First-principles data

## wurtzite InSb, starting from the wurtzite structure
r2SCAN+rVV10 results
ΔEf: -0.19 eV atom⁻¹
experiment: InSb (zincblende, F-43m): formation enthalpy -30.5 kJ/mol (300 K)

## orthorhombic Ta2CSi [Pmm2, no. 25]
SCAN results
ΔEf: -0.13 eV atom⁻¹

## trigonal CaGe2 [P-3m1, no. 164]
r2SCAN+D3(BJ) results
ΔEf: -0.55 eV atom⁻¹

## rhombohedral ordered Cd0.5Zn0.5S0.5Se0.5 [R3m, no. 160]
PBEsol results
ΔEf: -0.61 eV atom⁻¹

## hexagonal MgSc3B8 [P6/mmm, no. 191]
LDA results
remark: doubtful: it includes the strain energy of another functional's geometry
ΔEf: -0.70 eV atom⁻¹

## Hf3TiN4 [P-6m2]
r²SCAN results
ΔEf: -1.83 eV atom⁻¹

## tetragonal InAl2PAs2 [I-4m2, no. 119]
PBEsol results
ΔEf: -0.37 eV atom⁻¹

## TiCoAg2 [P4mm]
PBEsol results
ΔEf: -0.03 eV atom⁻¹